Simulation summary

- Ag2HgZrS2Te2 (C2): PET-MAD-S 1.6 (machine-learned potential) modulus of rigidity (Hill average) 9.44 GPa, Hill-averaged Young's modulus 26.42 GPa, Poisson's ratio ν_H in the Hill approximation 0.400, polycrystalline longitudinal sound velocity 3.087 km s⁻¹, polycrystalline shear wave velocity 1.261 km s⁻¹, θ_D from elastic constants 138.5 K